compound; system; theory; remark; result
dried amorphous SiO2 surface exposing strained Si sites (free OH density 1.4 nm⁻²); reaction SiCl4 → SiCl3* + Cl*, cell footprint 1.45 nm², gas pressure set to 10 Pa; transition-state theory on rev-vdW-DF2//r²SCAN+rVV10; "this method missed its lab check on sticking probabilities; one patch of a glass that a learned potential made; the slab has a lower form; with estimated vibrations"; log10 k_fwd (k_fwd in s⁻¹, adsorbed reactant) at 250 °C 2.4
clean C54-TiSi2(001) surface; "reaction Hf(NMe2)4 → Hf(NMe2)3* + NMe2* (Hf(NMe2)4 = tetrakis(dimethylamido)hafnium) at a full inhibitor layer of butanethiol (bound by BuSH → C4H9S* + H*; 5.1 per nm²), cell footprint 1.57 nm², gas pressure set to 10 Pa"; transition-state theory on optB88-vdW//r²SCAN+rVV10; "not checked against measurements; a surface atom is drawn up, over an unknown barrier; from a constrained structure, not a true saddle; includes a rearrangement of the surface; other bonds change too; the inhibitors move aside, over an unknown barrier; the slab has a lower form; with estimated vibrations"; log10 k_fwd (k_fwd in s⁻¹, adsorbed reactant) at 250 °C -24.9
clean (110) facet of W; "reaction [S]* + AlMe2(OiPr) → Me* + [S]AlMe(OiPr)* (AlMe2(OiPr) = isopropoxodimethylaluminium) at a full inhibitor layer of butanethiol (bound by BuSH → C4H9* + S* + ½ H2; 2.7 per nm²), cell footprint 1.48 nm², gas pressure set to 10 Pa"; transition-state theory on rev-vdW-DF2//r²SCAN+rVV10; "not checked against measurements; an unconfirmed saddle; with estimated vibrations"; log10 k_fwd (k_fwd in s⁻¹, adsorbed reactant) at 250 °C 4.4
amorphous Si3N4, surface groups: 4.3 NH2/nm² + 4.3 NH/nm²; "reaction Mo(CO)6 → Mo(CO)5* + CO at a full inhibitor layer of butanoic acid (bound by nPrCOOH + NH2* → C4H7O2* + NH3; 4.3 per nm²), less one molecule per cell,, cell footprint 1.16 nm², gas pressure set to 10 Pa"; transition-state theory on HSE06-D3(BJ)//r²SCAN+rVV10; "not checked against measurements; an unconfirmed saddle; its edge-sharing tetrahedra may be unusually reactive; one patch of a glass that a learned potential made; the slab has a lower form; with estimated vibrations"; log10 k_fwd (k_fwd in s⁻¹, adsorbed reactant) at 250 °C -4.9
a-Al2O3 (7.2 OH/nm²); "reaction [C4H12NSi]* + Mo(C6H6)2 → [C4H12NSi]Mo(C6H6)* + C6H6 at a full inhibitor layer of bis(dimethylamino)dimethylsilane (bound by SiMe2(NMe2)2 + H* → SiC4H12N* + C2H7N; 1.8 per nm²), less one molecule per cell,, cell footprint 1.11 nm², gas pressure set to 10 Pa"; transition-state theory on HSE06-D3(BJ)//r²SCAN+rVV10; "not checked against measurements; an unconfirmed saddle; one patch of a glass that a learned potential made; the slab has a lower form; with estimated vibrations"; log10 k_fwd (k_fwd in s⁻¹, adsorbed reactant) at 250 °C -17.6
Cu2O(100) with 5.6 bridging OH per 100 Å² (model for the native oxide on copper); "reaction Mo(MeCp)(CO)2(NO) → C8H6MoNO3* + H* (by C-H scission; Mo(MeCp)(CO)2(NO) = dicarbonyl(methylcyclopentadienyl)(nitrosyl)molybdenum), cell footprint 1.43 nm², gas pressure set to 10 Pa"; transition-state theory on HSE06-D3(BJ)//r²SCAN+rVV10; "r2SCAN+rVV10 missed its lab check on sticking probabilities; a lower path may exist; with estimated vibrations"; log10 k_fwd (k_fwd in s⁻¹, adsorbed reactant) at 250 °C -5.4
clean (110) facet of Mo; "reaction [C4H7O]* + Ru(EtCp)2 → EtCp* + [C4H7O]Ru(EtCp)* (Ru(EtCp)2 = bis(ethylcyclopentadienyl)ruthenium) at a full inhibitor layer of butanal (bound by butanal → C4H7O* + ½ H2; 5.9 per nm²), cell footprint 1.54 nm², gas pressure set to 10 Pa"; transition-state theory on rev-vdW-DF2//r²SCAN+rVV10; "not checked against measurements; from a constrained structure, not a true saddle; with estimated vibrations"; log10 k_fwd (k_fwd in s⁻¹, adsorbed reactant) at 250 °C -68.4
a-HfO2 (6.7 OH/nm²); "reaction O-H* + HfCp(NMe2)3 → O-Hf(C5H5)(NMe2)2* + HNMe2 (HfCp(NMe2)3 = (cyclopentadienyl)tris(dimethylamido)hafnium) at a full inhibitor layer of pyrrole (bound by pyrrole + OH* → C4H4N* + H2O; 3.3 per nm²), less one molecule per cell,, cell footprint 1.19 nm², gas pressure set to 10 Pa"; transition-state theory on ωB97M-V//r²SCAN+rVV10; "not checked against measurements; an unconfirmed saddle; one patch of a glass that a learned potential made; with estimated vibrations"; log10 k_fwd (k_fwd in s⁻¹, adsorbed reactant) at 250 °C -3.2
amorphous TiO2 with 4.1 OH per nm²; "reaction O-[C4H12NSi]* + TiCl4 → O-TiCl3* + [C4H12NSi]Cl* at a full inhibitor layer of bis(dimethylamino)dimethylsilane (bound by SiMe2(NMe2)2 + H* → SiC4H12N* + C2H7N; 2.0 per nm²), 1.46 nm² cell, gas at 10 Pa"; transition-state theory on HSE06-D3(BJ)//r²SCAN+rVV10; "not checked against measurements; one patch of a glass that a learned potential made; with estimated vibrations"; log10 k_fwd (k_fwd in s⁻¹, adsorbed reactant) at 250 °C 3.1
bare Cu(111); "reaction Hf(OiPr)4 → Hf(OiPr)3* + OiPr* (Hf(OiPr)4 = tetraisopropoxohafnium) at a full inhibitor layer of aniline (bound by aniline → C6H6N* + ½ H2; 5.4 per nm²), less one molecule per cell,, 1.48 nm² cell, gas at 10 Pa"; transition-state theory on rev-vdW-DF2//r²SCAN+rVV10; "not checked against measurements; from a constrained structure, not a true saddle; with estimated vibrations"; log10 k_fwd (k_fwd in s⁻¹, adsorbed reactant) at 250 °C -21.8
OH-terminated a-MoO3 (4.1 OH/nm²) as a model for molybdenum native oxide; "reaction [C2H3O2]* + Ru(tmm)(CO)3 → [C2H3O2]Ru(tmm)(CO)2* + CO (Ru(tmm)(CO)3 = tricarbonyl(trimethylenemethane)ruthenium) at a full inhibitor layer of acetic acid (bound by AcOH + OH* → C2H3O2* + H2O; 4.1 per nm²), less one molecule per cell,, cell footprint 1.46 nm², gas pressure set to 10 Pa"; transition-state theory on optB88-vdW//r²SCAN+rVV10; "not checked against measurements; a structure isn't fully relaxed; an unconfirmed saddle; one patch of a glass that a learned potential made; the reference layer relaxed to a lower form; with estimated vibrations"; log10 k_fwd (k_fwd in s⁻¹, adsorbed reactant) at 250 °C -3.3
amorphous Si2N2O with 1.7 NH2, 3.4 OH and 3.4 NH per nm²; reaction N-H* + Hf(NEtMe)4 → N-Hf(NEtMe)3* + HNEtMe (Hf(NEtMe)4 = tetrakis(ethylmethylamido)hafnium), 1.18 nm² cell, gas at 10 Pa; transition-state theory on ωB97M-V//r²SCAN+rVV10; "r2SCAN+rVV10 missed its lab check on sticking probabilities; crowded by its periodic images; its edge-sharing tetrahedra may be unusually reactive; one patch of a glass that a learned potential made; the slab has a lower form; with estimated vibrations"; log10 k_fwd (k_fwd in s⁻¹, adsorbed reactant) at 250 °C 4.5
bare Ru(0001); "reaction MoO2Cl2 → MoOCl2* + O* at a full inhibitor layer of butylphosphonic acid (bound by BuPO3H2 → PC4H10O3* + ½ H2; 5.7 per nm²), 1.57 nm² cell, gas at 10 Pa"; transition-state theory on optB88-vdW//r²SCAN+rVV10; "not checked against measurements; an inhibitor lifts off the surface, over an unknown barrier; from a constrained structure, not a true saddle; includes a rearrangement of the surface; other bonds change too; the adsorbed precursor is ionized, so this holds only at about one per cell; the inhibitors move aside, over an unknown barrier; the reference layer relaxed to a lower form; the top may be a constrained point on the way into the layer; with estimated vibrations"; log10 k_fwd (k_fwd in s⁻¹, adsorbed reactant) at 400 °C -3.4
hydroxylated ZrO2(-111) in the monoclinic phase, with 4.5 bridging OH/nm²; "reaction O-H* + Ru(tmm)(CO)3 → O-Ru(CO)3(tmm·H)* (Ru(tmm)(CO)3 = tricarbonyl(trimethylenemethane)ruthenium) at a full inhibitor layer of aniline (bound by aniline + OH* → C6H6N* + H2O; 2.3 per nm²), less one molecule per cell,, cell footprint 1.33 nm², gas pressure set to 10 Pa"; transition-state theory on optB88-vdW//r²SCAN+rVV10; "not checked against measurements; other bonds change too; with estimated vibrations"; log10 k_fwd (k_fwd in s⁻¹, adsorbed reactant) at 250 °C 0.4
amorphous WO3 surface bearing 4.1 OH groups per square nanometer, a model of the native oxide on W metal; reaction Hf(NMe2)4 → Hf(NMe2)3* + NMe2* (Hf(NMe2)4 = tetrakis(dimethylamido)hafnium), cell footprint 1.46 nm², gas pressure set to 10 Pa; transition-state theory on HSE06-D3(BJ)//r²SCAN+rVV10; "r2SCAN+rVV10 missed its lab check on sticking probabilities; a lower path may exist; one patch of a glass that a learned potential made; with estimated vibrations"; log10 k_fwd (k_fwd in s⁻¹, adsorbed reactant) at 250 °C 9.6
a-Ta2O5 (4.7 OH/nm²); "reaction [C5H7O2]* + HfCl4 → Cl* + [C5H7O2]HfCl3* at a full inhibitor layer of acetylacetone (enol) (bound by Hacac + OH* → C5H7O2* + H2O; 3.1 per nm²), cell footprint 1.27 nm², gas pressure set to 10 Pa"; transition-state theory on rev-vdW-DF2//r²SCAN+rVV10; "not checked against measurements; from a constrained structure, not a true saddle; one patch of a glass that a learned potential made; the slab has a lower form; the top may be a constrained point on the way into the layer; with estimated vibrations"; log10 k_fwd (k_fwd in s⁻¹, adsorbed reactant) at 250 °C 0.9
clean (100)-oriented TiN surface; "reaction Ru(PhEt)(Et-chd) → Ru(PhEt)* + Et-chd* (Ru(PhEt)(Et-chd) = (1-ethyl-1,4-cyclohexadiene)(ethylbenzene)ruthenium) at a full inhibitor layer of butylphosphonic acid (bound by BuPO3H2 → PC4H10O3* + ½ H2; 5.6 per nm²), less one molecule per cell,, cell footprint 1.78 nm², gas pressure set to 10 Pa"; transition-state theory on optB88-vdW//r²SCAN+rVV10; "not checked against measurements; a surface atom is drawn up, over an unknown barrier; from a constrained structure, not a true saddle; its electronic state is in doubt; with estimated vibrations"; log10 k_fwd (k_fwd in s⁻¹, adsorbed reactant) at 250 °C -67.8